Computed values

Within r2SCAN+SOC, MoPt3 (Pmmn) ((100) biaxial strain, ε = +1.6%) is found to have a volume of 15.5 Å³ per atom.